Computed values

With SevenNet-l3i5+D3(BJ) (machine-learned potential), we obtain for PbZn3Te4 (P3m1) (remark: without LO-TO splitting) a highest phonon wavenumber at q = 0 (without LO–TO splitting) of 183 cm⁻¹. Calculations on Zn5SSe2Te2 (R3m) (+2.4% uniaxial strain along [11-20]) with PBE yield a mean strain normal to the load axis of -0.665 %. With PBEsol, we obtain for HfGeSi4N8 (I-4) (+1% uniaxial strain along [001]) a volume of 10.7 Å^3/atom. With r2SCAN, we obtain for matlockite-type SrFBr (P4/nmm) (-3% uniaxial strain along [110]) a theoretical band-gap energy of 5.86 eV.